Calculated properties

Within EAM (force field), cubic PtPdCu2 (space group Fm-3m) (remark: without LO-TO splitting) is found to have an ω_max(Γ) of 216 cm-1.